Compound  Space group  System  Functional  Remark  Formation enthalpy [eV]
In5PAsSb3  Imm2  neutral vacancy on the In sublattice (site 3 of 5), 30-atom cell, from the pure elements  LDA  doubtful: it includes the strain energy of another functional's geometry  2.63
MoW4S10  R3m  neutral vacancy on the W sublattice (site 4 of 4), 45-atom cell, from the pure elements  r²SCAN+D3(BJ)-ATM  -  6.09
Sn2Zn  Fm-3m  neutral H interstitial, 24-atom cell, Sn-rich  r²SCAN+SOC  -  1.13
AlYCO  R-3m  neutral Al-on-Y antisite defect (next to 6 O), 32-atom cell, from the pure elements  PBEsol  -  2.48
Sn3Zr2Se10  C2/m  neutral vacancy on the Sn sublattice (site 2 of 2), 30-atom cell, from the pure elements  SG4  doubtful: it includes the strain energy of another functional's geometry  2.66
Y2TeSe  P4mm  neutral Y vacancy (next to 4 Se and 2 Te), 32-atom cell, from the pure elements  OFR2  doubtful: it includes the strain energy of another functional's geometry  1.22
CuNi  P63/mmc  neutral vacancy on the Cu sublattice, 36-atom cell, Cu-rich  BEEF-vdW  doubtful: it includes the strain energy of another functional's geometry  0.89
Sn2Mg5  C2/c  neutral vacancy on the Sn sublattice, 28-atom cell, Mg-rich  HSE06  doubtful: it includes the strain energy of another functional's geometry  0.90